formula, symmetry, case, functional, remark, result
aqueous oxidation of the Ge-Ge bond of Ge(OGeH3)3-GeH3 (a cluster model of germanium under its native oxide) by HO2⁻, -, "microsolvated by 3 additional H2O, c(etchant) = 1 mol/L, oxidation in multiple steps", LC-ωPBE-D3(BJ)/SMD//B3LYP-D4, this method missed its lab check; the change with temperature is unreliable; ωB97M-V's barriers for Ge and SiGe are far above those from measured etch rates, log10(k_Eyring/s⁻¹) per bond at 80 °C with 1 mol/L etchant -4.6
"initially bare W(110), after adsorbing 7.1 I per nm²", -, "removal of one surface atom as WI4(g), 0.85 nm² cell", r²SCAN+rVV10, not checked against measurements; an upper bound, "E_removal (easiest site found, any ligands from the surface) 9.76 eV"
Ni at the Σ5 (001) twist grain boundary in fcc Cu, -, "substituting for Cu, 1.56 solute atoms per nm²", r²SCAN + Landauer transport, this method missed its lab check on pure metals' clean boundaries; the solute hardly binds there; the solute's site lies off the boundary plane; may not be converged, segregation-induced change in GB specific resistance 0.017 fΩ m²; resistance-area product 0.175 fΩ m²; average electron reflection coefficient 16.3 %; ballistic Landauer conductance per unit area 0.9270 ×10¹⁵ S/m²
beta-Si3N4, -, "point defect Ir_i, charge -2, spin 1/2, about C3h symmetry, nucleus: N with 3 Si at 1.73 to 1.79 Å, 2.57 Å from the atom with the most spin, mean of 3 alike", DD-PBE0 on HSE06 geometries, this charge is never the stable one, isotropic part of the nitrogen-14 hyperfine tensor 11.7 MHz; nitrogen-14 anisotropic hyperfine parameter (A∥ − a)/2 3.71 MHz; quadrupolar coupling constant C_Q for nitrogen-14 -1.39 MHz; atomic spin population (Voronoi partitioning) 0.068 electrons
wurtzite GaN, -, "nearest-neighbor Be_Ga–Be_i pair, charge +1, Cs symmetry, atom: the defect's Be with the shorter distance to its nearest N, with 3 N and 1 Be as neighbours", r2SCAN meta-GGA, -, "ω_E (stiffest axis, all other atoms clamped) 908 1/cm; ν̃_E (intermediate-stiffness axis, all other atoms fixed) 495 1/cm; Einstein wavenumber along the softest principal axis (all other atoms fixed) 417 1/cm"
"AlN (wurtzite), Be content 25% and Hf content 25% of cation sites", -, "fully relaxed, one Al24Be12Hf12N48 SQS, lowest unconstrained polarization switching pathway found for 48 f.u.", r²SCAN+rVV10, not checked against measurements, ΔE_sw (switching barrier) 51.6 meV per formula unit
"anatase TiO2:Lu,F (1 Lu replacing Ti, 1 F replacing O, 16-formula-unit cell)", -, "min-energy config. found, stress = 0, SG Pm", r²SCAN+rVV10, not checked against measurements, average distance from Ti to its bonded neighbors 1.942 angstrom; shortest nearest-neighbour bond length at Ti sites 1.848 angstrom; Ti-site ECoN 5.9; largest Ti displacement magnitude u_max from ideal positions 0.15 angstrom; average distance from Lu to its bonded neighbors 2.139 angstrom; shortest nearest-neighbour bond length at Lu sites 2.071 angstrom
amorphous ternary oxide containing indium and zinc in a mole ratio of 1 to 5, -, "Zn atom (bonded to 4 O; 3.77 Å from the defect) at an O vacancy (charge +2; the missing O was bonded to 4 Zn; nearest metals Zn at 1.9 Å, Zn at 2.0 Å, Zn at 2.1 Å, Zn at 2.9 Å and Zn at 3.3 Å)", LAK on r²SCAN geometries, such values missed their lab check; a learned potential made the glass, ⁶⁷Zn quadrupole coupling C_Q (eQV_zz/h) 25.4 MHz
monoclinic ZrO2, -, "nearest-neighbor Hf_Zr–F_i pair, q = -1", r2SCAN meta-GGA, -, "Q_O (Bader, single atom at r = 4.0 Å from the defect centre) -1.35 e; Q_Zr (Bader, single atom at r = 4.5 Å from the defect centre) 2.65 e; Q_O (Bader, single atom at r = 4.9 Å from the defect centre) -1.36 e"
vapor-phase conversion of IrCl(CO)3 to Ir(N(CH3)2)(CO)3 by protonolysis with HN(CH3)2 (byproduct HCl), -, -, collision-limit rate theory on ωB97M-V//ωB97X-D3(BJ), "this method missed its lab check on rates; no saddle was found, and the real rate may be far lower", upper-bound log₁₀[k_∞(100 °C)/(cm³ molec⁻¹ s⁻¹)] -25.2; upper-bound log₁₀[k_∞(200 °C)/(cm³ molec⁻¹ s⁻¹)] -22.1; upper-bound log₁₀[k_∞(300 °C)/(cm³ molec⁻¹ s⁻¹)] -20.1; upper-bound log₁₀[k_∞(400 °C)/(cm³ molec⁻¹ s⁻¹)] -18.7
Si at the coincidence interface of Ir(111) with N-terminated WC-type TaN(0001), -, "one solute atom per 1.02 nm², matched at 16:13 surface cells, rotated by 13.9°, TaN strained by 2.7% and 2.7%", GGA-PBEsol, "not checked against measurements; an idealized interface, with no sites tried inside the TaN", min E_seg vs. substitutional solute in bulk Ir (E_seg < 0: segregation favored) -1.41 eV
"vacancy-compensated Sc-doped Pca2₁ Hf0.5Zr0.5O2, Sc on 12.5% of cation sites and vacancies on 3.12% of O sites", -, "Hf14Zr14Sc4O62 SQS supercell, one configuration, matched to the polar phase's (111) plane at -2% biaxial strain, own lowest-energy orientation", r2SCAN meta-GGA, not checked against measurements; the polar phase is strongly distorted; the best-oriented polar phase is strongly distorted, energy relative to the polar orthorhombic Pca2_1 film -0.3 meV per formula unit
a-InGaZnO (In:Ga:Zn = 4:1:1), -, "O atom (bonded to 3 In; 3.39 Å from the defect) at an O vacancy with one H 3.2 Å away (charge -1; as H on metal; the missing O was bonded to 2 In, 1 Ga and 1 Zn; the metals nearest to the vacant site are Ga at 1.5 Å, In at 1.9 Å, In at 2.1 Å, Ga at 3.7 Å and In at 3.8 Å)", HSE06 on r²SCAN geometries, "such values missed their lab check; a learned potential made the glass; it may ionize in a larger cell; metals trap two of the electrons, and in HSE06 such forms are almost never as stable as charge +1; includes a lasting rearrangement of the glass", ¹⁷O quadrupole coupling C_Q (eQV_zz/h) 5.64 MHz
"thermal ALD of CoSi2 on Co/Si-terminated CoSi2(110) from CoCl2, then Si3H8", -, "doses: 10 Pa for 2 s then 100 Pa for 10 s, with 5 s purges", a mean-field microkinetic model on optB88-vdW//rev-vdW-DF2 (worse than guessing on published processes), "this model missed its lab check; growth may be false or begin too cold, as the functionals may put it too far downhill; growth from the precursor alone may be false; some by-products' volatility is assumed; a dose's limit may be the assumed depth at some temperatures", "minimum ALD-window substrate temperature (50–400 °C scanned) 50 °C; maximum deposition temperature within the ALD window, scanned from 50 to 400 °C 125 °C"
"bare θ-TaN(0001), ending in Ta", -, "C atom (in C5HF6O2; bonded to O and 2 C, and to Ta of the surface; one of 2 alike) of reacted hexafluoroacetylacetone (enol) (split into C5HF6O2 (on Ta) and H (on Ta)), adsorbed at a surface density of 1.12 × 10¹⁴ per cm²", r²SCAN+rVV10, "the surface is metastable, as it has a lower form; other products may be lower", carbon–oxygen bond length 1.46 angstrom; d(C–C) 1.49 angstrom; carbon–tantalum bond distance to the surface 2.13 angstrom; height above the topmost non-hydrogen atom of the adsorbate-free surface 2.1 angstrom
protonolysis reaction Si(CH3)(OH)3(g) + H2O(g) → Si(OH)4(g) + CH4(g), -, -, CCSD(T)//ωB97X-D3(BJ), -, molar reaction enthalpy Δ_rH at T = 298 K -115.0 kJ/mol
a-InGaZnO (In:Ga:Zn = 1:4:1), -, "In atom (bonded to 6 O at 2.09 to 2.33 Å), pristine structure from quench run 5", r²SCAN with semicore states, "such values missed their lab check, which had only other elements; a learned potential made the glass; the sign means little, as η is near 1", ¹¹⁵In quadrupole coupling C_Q (eQV_zz/h) -177 MHz
ferroelectric LiNbO3, -, "point defect Mn_Li, dopant-favourable growth limit, (Δμ_Mn, Δμ_Li) = (-0.5, -1.75) eV with respect to the elements", r²SCAN with HSE06 band edges, not checked against measurements, "defect formation energy ΔH_D,q (q = -2, E_F = E_V) 10.48 eV; formation energy for E_F in the middle of the band gap -2.01 eV"
clean Si(100)-p(2×2) with buckled dimers, -, "surface Si atom (bonded to 3 Si, and to N of the adsorbate; 0.2 Å below the adsorbate-free surface's top heavy atom) beside reacted Ta(NtBu)(NEt2)3 (split into C12H29N3Ta (on Si) and C4H10N (on Si)), adsorbed at a surface density of 0.42 × 10¹⁴ per cm²", r²SCAN ΔSCF on r²SCAN+rVV10 geometries, "its lab check passed, but had no case like this; other products may be lower", "Si 2p3/2 binding energy (referenced to the vacuum level of the adsorbate-free surface, calibrated to one measured line) 104.39 eV; Si 2p3/2 BE shift from the substrate signal 0.14 eV; Si 2p3/2 BE shift from the substrate line (initial-state part only) -0.07 eV; final-state term of ΔE_B(Si 2p3/2) relative to the substrate peak 0.21 eV"
a-InGaZnO (In:Ga:Zn = 2:1:1), -, "O atom (bonded to 2 In and 1 Ga; 3.74 Å from the defect) at an O vacancy with one H 2.3 Å away (charge -1; as H on metal; the missing O was bonded to 1 In and 2 Ga; the metals nearest to the vacant site are Ga at 1.7 Å, In at 1.7 Å, Ga at 2.2 Å, Zn at 3.2 Å and In at 3.2 Å)", LAK on r²SCAN geometries, "such values missed their lab check; a learned potential made the glass; it may ionize in a larger cell; metals trap two of the electrons, and in HSE06 such forms are almost never as stable as charge +1", ¹⁷O quadrupole coupling C_Q (eQV_zz/h) 4.79 MHz
OsAl, Pm-3m, "K diffusing by the vacancy mechanism, substitutional on the Al site, paired with V_Al", PBEsol on r²SCAN geometries, not checked against measurements; activation energies built on it missed their lab check, "activation energy for migration in three dimensions 4.09 eV; maximum saddle-point energy of the dopant-moving jumps, with the lowest dopant–vacancy pair as zero 4.09 eV"
amorphous ternary oxide containing gallium and zinc in a mole ratio of 1 to 2, -, "O atom (bonded to 2 Ga and 2 Zn; 3.01 Å from the defect) at an O vacancy holding two H (charge +2; as one H on metal and a hydroxyl; the missing O was bonded to 4 Zn; nearest metals Zn at 1.8 Å, Zn at 1.9 Å, Zn at 2.1 Å, Zn at 2.4 Å and Zn at 3.4 Å)", LAK on r²SCAN geometries, such values missed their lab check; a learned potential made the glass, ¹⁷O quadrupole coupling C_Q (eQV_zz/h) -3.56 MHz
"reconstructed β-Ga2O3(010) surface, free of adsorbates", -, "recoil ejection of Ga from the surface, 25° off-normal (outward) kick at a random open azimuth on the Ga atom 0.29 Å under the highest atom, 4-fold Ga-O bonded to the surface, 1.37 nm² surface cell at 0 K", r²SCAN+rVV10 on r²SCAN geometries, not checked against measurements, neutral Ga removal energy at frozen geometry 11.38 eV
transition state of the gas-phase reaction HfCpCl3 + Si(NH2)(OSiH3)3 → Hf(NHSi(OSiH3)3)CpCl2 + HCl, -, singlet path; second reactant: a molecular model of an amino group on oxide; surface modeled: silicon oxynitride, ωB97X-D3(BJ), "another of the model's groups binds in the highest saddle, which may lie too low", r(H–Cl) for the bond being formed 1.34 angstrom; Mayer bond order of the developing hydrogen–chlorine bond 0.80
aqueous cleavage of the Si-H bond of SiH(CH3)2-H (a cluster model of hydrogen-rich SiC or SiCO) by HF, -, "direct reaction in 1 M etchant without forming an adduct, 3 extra explicit solvent waters", ωB97M-V/SMD//B3LYP-D4, this method missed its lab check, gas-phase electronic component of the free-energy barrier at 25 °C 109.1 kJ/mol; implicit solvation contribution to the free energy barrier at 25 °C -47.8 kJ/mol; ZPE correction to the activation free energy at 25 °C -1.2 kJ/mol; thermal enthalpy part of the Gibbs energy barrier at 25 °C -1.0 kJ/mol; entropy correction (-TΔS) to the Gibbs activation energy at 25 °C 48.0 kJ/mol
"polar o-phase ZrO2 (Pca2_1) doped with Sr on 3.12% of cation sites, with 1.56% of the O sites vacant for charge compensation and a further 3.12% vacant uncompensated", -, "zero stress, one Zr31SrO61 special quasirandom structure (SQS)", r²SCAN+rVV10, -, cell volume per cation 34.03 Å^3; ⟨δ_polar⟩ of the anions from fluorite sites 0.281 angstrom
aqueous Si-O scission with HF2⁻ as the etching species (SiF3-OSi(OH)F2 cluster for SiO2), -, "associative attack at 1 molar etchant, with 3 more water molecules included explicitly", ωB97M-V/C-PCM//B3LYP-D4, this method missed its lab check, "relative Gibbs energy of intermediate 1 (adduct, 25 °C, separated reactants = 0) -44.2 kJ/mol"
gaseous [InI3]2, -, name: indium triiodide dimer, binary-encounter-Bethe (BEB) theory on G0W0 levels//ωB97X-D3(BJ), not checked against measurements, total EI cross section (70 eV) 39.4 Å²; total EI cross section (100 eV) 36.3 Å²; total EI cross section (200 eV) 27.0 Å²; total EI cross section (500 eV) 15.3 Å²; total EI cross section (1000 eV) 9.15 Å²
"IrO2/o-HfO2/IrO2 stack in short circuit ((001)-oriented Pca2_1 film, O-terminated (100) electrodes)", -, "8 cation planes thick, rutile IrO2 strained to fit the film, abrupt single-domain model, polarization counted from cubic fluorite, polarized from bottom to top, with one O moved from the film's outermost layer into the electrode at the bottom interface, one per 79 Å², neutral cell, planes counted from the interface that the polarization points away from", r²SCAN+rVV10, not checked against measurements; the electrode is strained by up to 5.1%; the film became distorted at an interface, change in band position relative to the Fermi level in cation plane 7 on introducing the defect -0.05 eV; change in band position relative to the Fermi level in cation plane 8 on introducing the defect -0.03 eV
OH-terminated α-cristobalite SiO2(101) with 4.9 OH nm⁻² as single silanols, -, "reaction O-H* + InMe2(dmp) → O-InMe(dmp)* + CH4 (first ligand exchange; dmp = 3-dimethylaminopropyl), 1.63 nm² supercell", r²SCAN+rVV10, -, saddle-point distance R(H···C) of the bond formed in the reaction 1.44 angstrom; saddle-point distance R(In···O) of the bond formed in the reaction 2.99 angstrom; saddle-point distance R(O···H) of the bond broken in the reaction 1.20 angstrom; saddle-point distance R(In···C) of the bond broken in the reaction 2.41 angstrom; lower bound for the imaginary frequency ν‡ at the saddle point 973 1/cm
Hf, P63/mmc, "point defect F_i, most favorable position, F 6-fold coordinated by Hf, with respect to F in gaseous F2", r2SCAN meta-GGA, not checked against measurements, dissolution energy neglecting zero-point vibrations -3.91 eV; E_sol (with ZPE) -3.89 eV
parallel bilayer of CdI2-type ZnBr2 on GaSe in AbbA CaB stacking, -, "atomic planes listed from the bottom, A/B/C for anions, layers strained to share one in-plane unit cell", HSE06 on r²SCAN+rVV10 geometries, not checked against measurements, calculated energy band gap 2.9 eV